DFT results

crystal	symmetry	case	method	DOS near EF (about ±0.2 eV) [states/eV per atom]
3R-tantalum carbosulfide	No. 166	+2% biaxial strain in the (0001) plane	HISS	0.226